DFT results

amorphous InGaZnO4, O atom (bonded to 2 In, 1 Ga and 1 Zn at 1.93 to 2.27 Å) (the higher in coupling of 2 such), defect-free, quenched sample 6 / LAK on r2SCAN geometries (remark: such values missed their lab check; a learned potential made the glass) / C_Q(¹⁷O): 1.89 MHz